Calculated properties

[MEAM (force field)] PdNi3 (C2/m), (010) surface, 3.9 Å film: surface energy σ = 1.78 J/m2
[r2SCAN+rVV10] NaCl-type tin monoarsenide, (110)-oriented surface, 16.2-Å-thick slab (remark: doubtful: it includes the strain energy of another functional's geometry): surface energy σ = 0.73 J/m2
[DFT (r2SCAN)] Al₄BaGa₂ (Cmmm), (100)-oriented surface, 9.0-Å-thick slab: surface energy σ = 0.74 J/m2
[hybrid DFT (HSE06)] ordered Sc₀.₅Ga₀.₅N (Cm), (010)-oriented surface, 8.4-Å-thick slab: surface energy σ = 1.44 J/m2
[r2SCAN+SOC] InN₃Sc₂ (Pmmn), (010)-oriented surface, 9.1-Å-thick slab (remark: doubtful: it includes the strain energy of another functional's geometry): surface energy σ = 1.17 J/m2
[HISS] LuO₃Y (R3̄), (0001)-oriented surface, 14.9-Å-thick slab (remark: doubtful: it includes the strain energy of another functional's geometry): surface energy σ = 1.62 J/m2
[hybrid DFT (HSE06)] MgSc₂YZn₄ (R3̄m), (101̄0)-oriented surface, 4.1-Å-thick slab (remark: doubtful: it includes the strain energy of another functional's geometry): surface energy σ = 1.28 J/m2
[DFT (r2SCAN)] MnNi5Zn6 (Immm), (001) surface, 5.6 Å film: surface energy σ = 1.77 J/m2
[DFT (PBEsol)] LaNRu₂Si₂ (I4/mmm), (100)-oriented surface, 6.1-Å-thick slab: surface energy σ = 2.11 J/m2
[MACE-MPA-0 (machine-learned potential)] BaCuSn₃ (I4mm), (100)-oriented surface, 4.9-Å-thick slab: surface energy σ = 0.44 J/m2
[DFT (PBEsol)] Li2BrI (I-42d), (110) surface, 10.7 Å film: surface energy σ = 0.17 J/m2
[hybrid DFT (HSE06)] SbSc₂ (P4/nmm), (101)-oriented surface, 7.3-Å-thick slab (remark: doubtful: it includes the strain energy of another functional's geometry): surface energy σ = 1.47 J/m2